Compound & System & Method & Remark & Energy change from the bare film (per pair of charges put on the faces, taking up HF, negative if favorable) [eV] \\
\hline
unsupported (101) nanosheet comprising 8 cationic layers of orthorhombic Pca21-HfO$_{2}$ & polar axis c, with 1 × (F⁻ added on the positive face and H⁺ added on the negative face) per 36 Å² cell & r2SCAN on r2SCAN+rVV10 geometries & not checked against measurements; the bare film is only metastable & -3.946 \\